Calculated properties

When HfTi2Si3C6 (#157) is calculated with PW91 (remark: doubtful: it includes the strain energy of another functional's geometry), the ΔE_mix vs. P3m1 HfSiC2 and P3m1 TiSiC2 is -7.045 meV atom⁻¹.